Calculated properties

1. Ba2CuHgO4 (space group P4/mmm), (101) surface: r2SCAN ionization potential 3.44 eV
2. C3Cr2Ta2 (space group C2/m): r2SCAN formation energy from the elements -0.40 eV per atom
3. Bi2KSr (space group C2/m), (100)-oriented surface: r2SCAN surface energy γ 0.19 J m-2
4. NbNi4 (space group I4/m), (231)-oriented surface, spin polarisation off: r2SCAN surface energy γ 2.55 J m-2
5. Mg2NiSc (space group I4/mmm), (001)-oriented surface: RPBE (remark: on the ScMg side of (001), next to Mg and Sc) dissociative chemisorption energy of H2 with fragments on neighbouring sites at the RPBE level -0.71 eV
6. L12 titanium trialuminide, compare: structure: PBEsol against the same structure relaxed again E − E_ref (PBEsol, ref: lower-energy structure in the trial report) 35 meV atom⁻¹
7. hafnium dodecaboride (space group Fm-3m), (211)-oriented surface: r2SCAN surface energy γ 2.96 J m-2
8. RhSSn (space group P2_1/c), (100)-oriented surface: r²SCAN+rVV10 surface energy γ 1.25 J m-2
9. NbTa (space group Pm-3m), (110)-oriented surface: RPBE RPBE-calculated hydrogen adsorption energy ΔE_H* -0.871 eV
10. TiPt3Cu2 (space group Cmmm): r²SCAN, from the Fermi surface mean plasma energy ħω_p 4.52 eV
11. Fe5Ni3 (space group P4/mmm), (104)-oriented surface: RPBE E_ads of CO (RPBE) -1.45 eV, E_ads of COOH (RPBE) -0.76 eV, E_ads(CO) − E_ads(COOH) (RPBE) -0.69 eV
12. Al18In17MnP36 (space group Pm): PBEsol volume per atom 22.6 Å^3/atom
13. Cd8Hg3S12Sn (space group P1): HSEsol volume per atom 25.2 Å^3/atom
14. strontium magnesium tungstate (space group P2_1/c): an optimally tuned hybrid (PBE-based) short-range HFX fraction αSR (tuned) 25.3 %, mean-square spread of the Wannier orbital chosen for optimal tuning 1.21 Å²
15. Hf3Te4 (space group C2/m): r2SCAN incompressibility 66 GPa
16. InIrSm (space group P-62m), neutral vacant indium site: r2SCAN (remark: 4f moments left out) total magnetic moment difference (cell with one vacancy minus perfect cell) 0.00 Bohr magnetons
17. Ag2CdGa2S8Zn3 (space group P1): r²SCAN+rVV10 formation energy from the elements -0.77 eV per atom
18. Mg2InTaO6 (space group R3), O vacancy: the study of a defect in DD-RSH-CAM (with r²SCAN's lattice and size correction) DD-RSH-CAM donor transition level below the conduction band minimum 3.22 eV, deepest defect level from the nearest band edge (DD-RSH-CAM) 3.22 eV
19. Be3Te4Zn (space group P-43m), (310)-oriented surface: r2SCAN (remark: perhaps lowered by a distortion) surface energy γ 0.60 J m-2
20. Al9Co3Y2 (space group Cmcm): r2SCAN magnetic moment 0.00 μB/atom
21. LuAl3C3 (space group P63/mmc): r2SCAN density 5.71 g/cm3, signed distance to the hull of all other phases (positive above) -85 meV atom⁻¹, cohesive energy per atom 5.89 eV per atom
22. AgCuMgSiTe4 (space group I-4), carriers: holes: HSE06 mh* in the lightest direction (HSE06) 0.52 m_e, HSE06 hole effective mass along the heaviest direction 0.54 m_e, assured HSE06 hole DOS effective mass 0.53 m_e, Nv*K* for holes (HSE06) 1.0, assured Nv*K* for holes (HSE06) 1.0, minimum vertical separation between the two highest valence bands near the VBM (HSE06) 0.04 eV
23. Re3Pd (space group P63/mmc): r2SCAN density 18.96 g/cm3, signed distance to the hull of all other phases (positive above) -44 meV atom⁻¹, cohesive energy per atom 6.74 eV per atom, electronic DOS g(EF) 0.35 per eV per atom
24. D022 Pd3Ta: r²SCAN with the RPA's correction average E_f of a set of vacancies after RPA correction 2.01 eV